crystal  space group  case  theory  thermoelectric power at 300 K and a carrier density of 1e+18 cm⁻³ [uV/K]  thermoelectric power at 300 K and a carrier density of 1e+19 cm⁻³ [uV/K]  thermoelectric power at 300 K and a carrier density of 1e+20 cm⁻³ [uV/K]  thermoelectric power at 300 K and a carrier density of 1e+21 cm⁻³ [uV/K]
TlNdSe2  R-3m  electrons  HSE  -598  -401  -212  -68
ZnBi2O4  #12  free carriers (electrons)  HSE06 + SOC  -484  -290  -117  -26